Calculations on PbGeO4 in I4_1md with SCAN+rVV10 (remark: doubtful: it includes the strain energy of another functional's geometry) yield a formation energy of -1.35 eV/atom.
With PET-OMAD-S (machine-learned potential), we obtain for YSc3InN5 in Imm2 a formation energy of -1.56 eV/atom.
Calculations on Sc2Ru3Sn in Cmmm with r2SCAN yield a formation energy of -0.55 eV/atom.
With r2SCAN+SOC, we obtain for half-Heusler MgAuSn a formation energy of -0.50 eV/atom.
Calculations on MgZrIrIn in F-43m with PBEsol yield a formation energy of -0.50 eV/atom.
Calculations on SrZnTeO5 in C2/c with SevenNet-0 (machine-learned potential) yield a formation energy of -1.76 eV/atom.
With OFR2, we obtain for Nb4Mo3Pt in Pmmm a formation energy of -0.24 eV/atom.
Calculations on CuSi2P3 in Imm2 with r2SCAN yield a formation energy of -0.27 eV/atom.
With r2SCAN+D3(BJ), we obtain for Ca2OS in R-3m (remark: doubtful: it includes the strain energy of another functional's geometry) a formation energy of -2.77 eV/atom.
With HSE06, we obtain for Ca4Co4BCSi2 in C2/m a formation energy of -0.07 eV/atom.
With vdW-DF2, we obtain for Ir2NiCuAl4 in Cmmm a formation energy of -0.67 eV/atom.
Calculations on NiAu5Pd2 in C222 with PBEsol yield a formation energy of -0.02 eV/atom.
With vdW-DF-cx, we obtain for InGaAlAs3 in Cc (remark: doubtful: it includes the strain energy of another functional's geometry) a formation energy of -0.30 eV/atom.
Calculations on Ga2PBi in I-42d with HSE06 yield a formation energy of -0.22 eV/atom.
With LDA, we obtain for Li2ZnScInSe4S in Cm (remark: doubtful: it includes the strain energy of another functional's geometry) a formation energy of -1.06 eV/atom.
Calculations on vanadium tetraphosphide (VP4) in C2/m with HSE06 (remark: doubtful: it includes the strain energy of another functional's geometry) yield a formation energy of -0.40 eV/atom.
With LDA, we obtain for InGa2BAs3P in Cm a formation energy of -0.09 eV/atom.
With HSE06, we obtain for Eu2PdPtGe6 in Amm2 a formation energy of -0.66 eV/atom.
Calculations on Ba2LaAsO6 in C2/m with PBEsol yield a formation energy of -2.63 eV/atom.
With rMS-RPBEl, we obtain for strontium disulfide (SrS2) in I4/mcm a formation energy of -1.36 eV/atom.
Calculations on CdCu2Zn2Se5 in R3m with HSE06 yield a formation energy of -0.48 eV/atom.
With TM, we obtain for Sc6Zn2HgAl3 in Cmmm (remark: doubtful: the cell isn't fully relaxed) a formation energy of -0.43 eV/atom.
With PBEsol, we obtain for Ca4ZnSe5 in R-3m a formation energy of -1.69 eV/atom.
With vdW-DF3-opt2, we obtain for TiTa3Nb2C6 in P3m1 a formation energy of -0.74 eV/atom.